First-principles data

GGA-PBEsol run on PbSnSTe (Cm), (010) facet, 4.3 Å slab finished: theoretical band gap = 1.25 eV
r²SCAN run on Pt4Sn (C2/c), neutral Pt-on-Sn antisite, 30-atom cell finished: mean outward shift of the defect site's first shell of neighbours = -0.018 Å, largest shift of a host atom = 0.063 Å
HSE06 run on ZrTa2NbN4 (P4mm), (110) facet, 4.4 Å slab (remark: doubtful: it includes the strain energy of another functional's geometry) finished: surface energy = 1.36 J/m²
GAM run on RuRh2Al3 (P4/mmm), lead atom occupying an aluminum lattice site (8-fold site), sublattice concentration 1/12 finished: density of states within about 0.4 eV of the Fermi level = 0.311 states/eV per atom
GGA-PBEsol run on Ti5Sn3O (P63/mcm), neutral tin-on-titanium antisite (8-fold site), 36-atom supercell, referenced to the pure elements finished: formation energy = 2.46 eV
WC run on fcc elemental iron, substitutional antimony, sublattice concentration 1/27 finished: density of states within about 0.4 eV of the Fermi level = 1.311 states/eV per atom, spin polarisation near the Fermi level = -44.26 %, net spin moment of the cell = 65.4 μB, largest spin moment on one atom = 2.631 μB
mBEEF run on TiRh (Cmcm), (010) surface, 9.3 Å film finished: density of states within about 0.2 eV of the Fermi level = 0.670 states/eV per atom
LAK run on CdInSbSe (R3m), (11-20) facet, 13.4 Å slab finished: ionization potential = 5.12 eV